First-principles data

Calculations on the B_Ga-Ca_Ga associate in GaN (charge -1, Cs symmetry, local vibrational mode: the 3rd highest of 8 found about its light atoms, mostly of atoms other than the defect's B) with DFT (r2SCAN) (remark: the structure may be metastable in r2SCAN) yield a Δω_harm (¹¹B→¹⁰B at defect B) of 2.3 cm-1. With ωB97X-D3(BJ), we obtain for the post-reactive complex for Ta(CH3)3Br2 + Al(CH3)3 → Ta(CH3)4Br + Al(CH3)2Br (ligand exchange, gas phase) (singlet) an entropy minus the summed entropies of the isolated reactants, all at 1 bar and 298 K of -193.0 J/(mol K), a length of the extra bromine-aluminum bond connecting the two reaction partners of 2.43 Å, a Br-Al MBO (additional reactant–reactant bond) of 0.64 and a total Hirshfeld charge of the reactant 1 fragment of 0.13 e. Calculations on the elementary step Ru(acac)2(CO)2* → Ru(CH3C(O)CHC(CH2)O)(acac)(CO)2* + H* on Ru(10-15) with 5.9 Al nm⁻² preadsorbed (1.69 nm² cell, acac: acetylacetonate) with RPBE//rev-vdW-DF2 (remark: the clean surface was searched harder than the layer; the clean surface's value is doubtful; it binds differently on the clean surface) yield a ΔΔE_TS (covered − clean, each vs. gas phase) of -1.52 eV. Calculations on the reaction NH3* → NH2* + H* on Si-terminated NbSi2(10-12) precovered with 5.9 N per nm² (1.53 nm² cell) with optB88-vdW//rev-vdW-DF2 (remark: the same calculation in rev-vdW-DF2 missed its lab check on clean surfaces' barriers; the surface itself rearranges; the layer rearranges into a lower form than its reference; an adsorbed state may be short-lived; the layer has a lower arrangement that the search missed; counts from the reactant's rearranged layer; the top may be too high, as its layer is in a higher form than the reactant's) yield an activation energy from the adsorbed reactant of 1.17 eV. With B3LYP-D4/C-PCM, we obtain for the intermediate in the aqueous cleavage of the Si-Si bond of SiH2-Si on an edge of a ten-atom cage cut from silicon and capped with H, as on a (100) face (a cluster model of silicon) by water (helped by H3PO4) (3 further explicit waters, etchant at 1 mol/L, direct path with no adduct; at this point: with the bond broken and a new group on the center) a length of the Si–Si bond to the leaving group of 4.072 Å, a new Si–O bond length of 1.682 Å and a new bond–leaving group bond angle of 47 degrees. With HSE06 on r2SCAN geometries, we obtain for a Zn atom (bonded to 4 O at 1.94 to 2.12 Å) in amorphous InGaZnO_x (In/Ga/Zn molar ratio 5/1/6) (defect-free, quenched sample 6) (remark: such values missed their lab check; a learned potential made the glass) a C_Q(⁶⁷Zn) of 19.4 MHz. Calculations on TiO2 (No. 136) (rutile-type structure, in tension along [100], other stresses relaxed) with DFT-PBEsol (remark: past the first instability in r2SCAN) yield a true tensile stress at 2.5% strain of 3.60 GPa, a true tensile stress at 5% strain of 7.60 GPa, a true tensile stress at 7.5% strain of 11.9 GPa, a true tensile stress at 10% strain of 16.0 GPa, a true tensile stress at 12.5% strain of 20.0 GPa and a true tensile stress at 15% strain of 23.4 GPa. Calculations on the gas-phase protolysis Hf(N(CH3)2)3Cp + HCOOH → Hf(N(CH3)2)3(HCOO) + CpH with ωB97X-D3(BJ) yield a length of the reacting Hf–C bond in the first reactant of 2.51 Å, a MBO(Hf–C) for the reacting bond in the first reactant of 1.60, a Hirshfeld atomic charge on hafnium in reactant 1 of 0.63 e, a d(H–O) of the reacting bond in the second reactant of 0.97 Å and a Mayer bond order (MBO) of the reactive H–O bond in the second reactant of 0.95. With DFT (r2SCAN), we obtain for Au_Ge in tetragonal GeO2 (charge +1, atom: Ge with 6 O at 1.85 to 1.90 Å, 3.5 Å from the defect) a net Bader charge on Ge in the ground state of 2.59 e and a change in Ge Bader charge relative to the perfect crystal of 0.01 e. With DFT (r2SCAN), we obtain for an O atom (bonded to 2 In and 2 Zn; 2.01 Å from the defect) at an O vacancy holding two H (charge +2; as one H on metal and a hydroxyl; the missing O was bonded to 3 In and 1 Zn; nearest metals Zn at 1.7 Å, In at 2.0 Å, In at 2.6 Å, In at 3.0 Å and In at 3.6 Å) in amorphous In-Zn oxide (In:Zn = 1:3) (remark: such values missed their lab check; a learned potential made the glass) an oxygen-17 quadrupolar coupling C_Q of -3.46 MHz and an EFG asymmetry parameter η of 0.53. Calculations on the reaction Si2H6* → SiH3SiH2* + H* on Si-terminated TaSi2(10-12) precovered with 9.2 Cl per nm² (1.53 nm² cell) with harmonic transition-state theory on rev-vdW-DF2 (remark: this method missed its lab check on clean surfaces' barriers; the layer has a lower arrangement that the search missed; the surface itself rearranges; counts from the reactant's rearranged layer; the top may be too high, as its layer is in a higher form than the reactant's; may include a further rebuilding of the surface; the layer is metastable; no saddle was found on the path) yield a log10 of the reactive sticking coefficient at 300 °C, neglecting site blocking by the layer of -16.0. With r2SCAN on HSE06 geometries, we obtain for the O_N-O_N associate in AlN (charge +1, spin 1/2, about Cs symmetry, nucleus: Al with 4 N at 1.88 to 1.90 Å, 5.3 Å from the atom with the most spin) (remark: this charge is never the stable one) a ²⁷Al C_Q of -1.59 MHz and a ∫(ρ↑ − ρ↓) dV over the atom's Voronoi cell of 0.014 electrons. With DD-r2SCAN, we obtain for the Zn_Cu-Zn_Cu associate in Cu2O (No. 224) (in its lowest form at each charge) (remark: the pair may not be bound; not checked against measurements) a lowest principal value of the defect elastic dipole, q = +2, Fermi energy at the valence-band maximum (expansion positive) of 2.1 eV, an elastic dipole P_mid (intermediate eigenvalue, positive for outward expansion of the crystal), charge +2, E_F = VBM of 2.4 eV and an elastic dipole tensor, max. principal value (q = +2, E_F at VBM, > 0 for expansion) of 3.2 eV. Calculations on an In atom (neighbours O at 2.06, 2.09, 2.20 and 2.28 Å; H at 1.78 Å; nearest metal Ga at 3.04 Å; 1.78 Å from the defect) at an O vacancy with one H 3.9 Å away (charge -1; as H on metal; the missing O was bonded to 1 In and 2 Ga; the metals nearest to the vacant site are In at 1.4 Å, Ga at 1.7 Å, Zn at 2.2 Å, Ga at 2.8 Å and Zn at 3.6 Å) in amorphous InGaZnO_x (In/Ga/Zn molar ratio 1/2/1) with r2SCAN ΔSCF (remark: not checked against measurements; a learned potential made the glass; metals trap two of the electrons, and in HSE06 such forms are almost never as stable as charge +1; without the cell's charged background, about 0.2 eV higher per unit of positive charge) yield an indium 3d core-level binding energy minus its mean value in the film without defects of 0.02 eV. With LC-ωPBE-D3(BJ)/SMD//B3LYP-D4, we obtain for hydrolysis of the Ge–Si bond in the SiGe cluster model GeH2(SiH3)-SiH3 by H2O in aqueous solution (6 further explicit waters, in pure water, direct path with no adduct) (remark: this method missed its lab check; no saddle was found, so a constrained structure stands in for it) a Gibbs energy of the first transition state relative to the separated reactants (Ge-O forms, Ge-Si breaks and 2 H transfers, 25 °C) of 198.9 kJ/mol. With LAK on r2SCAN geometries, we obtain for an O atom (bonded to 1 In and 2 Ga; 3.97 Å from the defect) at an O vacancy holding two H (charge +2; as one H on metal and a hydroxyl; the missing O was bonded to 3 Ga; nearest metals Ga at 2.0 Å, Ga at 2.1 Å, Ga at 2.3 Å, Ga at 2.8 Å and Ga at 3.1 Å) in a-InGaO (In:Ga = 1:2) (remark: such values missed their lab check; a learned potential made the glass) an oxygen-17 quadrupolar coupling C_Q of 5.81 MHz. With ωB97X-D3(BJ), we obtain for the first-order saddle point on the gas-phase protolysis pathway from SiH2Br2 + H2 to SiH3Br + HBr (singlet path) an imaginary frequency magnitude of 700 cm-1, a length of the extra silicon-hydrogen bond connecting the two reaction partners of 1.77 Å, a Si-H MBO (additional reactant–reactant bond) of 0.24 and a total Hirshfeld charge of the reactant 1 fragment of -0.13 e. With hybrid DFT (HSE06), we obtain for V_Ge near the SiO2/Si0.5Ge0.5(001) interface with Si0.5Ge0.5 coherently strained to Si (2.0 Å into the Si0.5Ge0.5 from interface 2, at a site bonded to 1 Ge + 3 Si, Fermi level at the VBM of Si0.5Ge0.5, against Ge) (remark: one site in one model; the defect moves or rebonds away from this site; includes a wider rearrangement of the stack; not converged with the cell's size; not checked against measurements) a formation energy for a defect charge of 0 of 2.18 eV and a formation energy for a defect charge of -1 of 3.22 eV. With HSE06 on r2SCAN geometries, we obtain for an In atom (bonded to 6 O at 2.13 to 2.29 Å) in am-In2O3 (defect-free, quenched sample 7) (remark: such values missed their lab check, which had only other elements; a learned potential made the glass) a C_Q(¹¹⁵In) of 175 MHz. With ωB97X-D3(BJ), we obtain for gaseous IrO(Me-amd)(CO)2 (Me-amd: N,N'-dimethylacetamidinate) a μ of 5.74 D. With RPBE//rev-vdW-DF2, we obtain for the reaction CH4* → CH3* + H* on Mo(321) precovered with 7.2 CH3 per nm² (1.11 nm² cell) (remark: not checked against measurements; the search may have missed a lower arrangement of the layer) a surface reaction energy ΔE, each adsorbate in its own cell of 0.22 eV. Calculations on the etch reaction NiF2(s) + PMe3(g) → NiF2(PMe3)(g) of NiF2 bulk phase (P42/mnm) with HSE06-D3(BJ)//r2SCAN+rVV10 (remark: only r2SCAN+rVV10 has a lab check's verdict; a structure isn't fully relaxed; another spin state is close in energy) yield a net reaction energy per atom removed of 1.98 eV. With ωB97X-D3(BJ), we obtain for the gas-phase protolysis YCl3 + CH3OH → Y(CH3O)Cl2 + HCl a distance between the newly bonded Y and O atoms in the first product of 1.98 Å, a MBO(Y–O) for the new bond in the first product of 0.95, an Y Hirshfeld charge (first product) of 0.91 e, a length of the new hydrogen–chlorine bond in the second reaction product of 1.28 Å and a H-Cl Mayer BO (bond formed, product 2) of 0.99. With LC-ωPBE-D3(BJ)/SMD//B3LYP-D4 with no outer waters and a literature proton hydration energy, we obtain for the acid ionization [Fe(C2O4)(H2O)4](aq) ⇌ H⁺(aq) + [Fe(C2O4)(OH)(H2O)3]⁻(aq) (ligand, in any protonation state: oxalate) (remark: the same calculation in ωB97M-V/SMD missed its lab check; the method's mean absolute error on like measurements is 4.1 log units) an acid ionization constant (pK_a) at 25 °C of 11.9.